Calculated properties

Formula, Space group, Theory, Remark, Energy of mixing from Li5InO4 and Na5InO4 in the C2/m structure [meV/atom]
Na₃Li₂InO₄, C2, hybrid DFT (HSE06), doubtful: the cell and its end members may not have kept one structure, 58.44
Na₂Li₃InO₄, C2, GAM, doubtful: it includes the strain energy of another functional's geometry, 30.83